4H-carborundum (No. 186), nearest-neighbor P_C–P_Si pair | DFT (r2SCAN) | pair binding energy (isolated defects minus complex) for P_C⁺ + P_Si⁺ -> (P_C–P_Si)²⁺: -0.38 eV
BaCuScTe₂Se (No. 63), N_Se defect, at the defect's most favorable μ limit | r2SCAN+rVV10 with HSE06 band edges | defect formation energy ΔH_D,q (q = 0, E_F = E_V): 2.48 eV | defect formation energy ΔH_D,q (q = -1, E_F = E_V): 2.50 eV